Within transition-state theory on optB88-vdW//r2SCAN+rVV10, the reaction O-H* + HfCl4 → O-HfCl3* + HCl at a full inhibitor layer of pinacolborane (bound by HBpin + H* → BC6H12O2* + H2; 3.3 per nm²), less one molecule per cell, on non-crystalline HfO$_2$ with 6.7 surface OH groups per square nanometer (1.19 nm² surface unit cell, gas-phase pressure of 10 Pa) (remark: not checked against measurements; one patch of a glass that a learned potential made; the rate leaves out the wait in a deeper state, so may be far too fast; with estimated vibrations) is found to have a Arrhenius activation energy of desorption of the gaseous product (250 °C) of 0.26 eV and a log10 of the rate constant of desorption of the gaseous product in s⁻¹ (250 °C) of 11.7.
The reaction O-H* + Ru(acac)2(CO)2 → O-Ru(acac)(CO)2* + Hacac (Ru(acac)2(CO)2 = bis(acetylacetonato)dicarbonylruthenium) at a full inhibitor layer of bis(dimethylamino)dimethylsilane (bound by SiMe2(NMe2)2 + H* → SiC4H12N* + C2H7N; 2.1 per nm²) on non-crystalline SiO$_2$ with 4.1 surface OH groups per square nanometer (1.45 nm² surface unit cell, gas-phase pressure of 10 Pa) was studied in transition-state theory on ωB97M-V//r2SCAN+rVV10 (remark: not checked against measurements; one patch of a glass that a learned potential made; the slab has a lower form; with estimated vibrations), where its Arrhenius activation energy of desorption of the gaseous product (250 °C) equals 1.23 eV and its log10 of the rate constant of desorption of the gaseous product in s⁻¹ (250 °C) equals 7.0.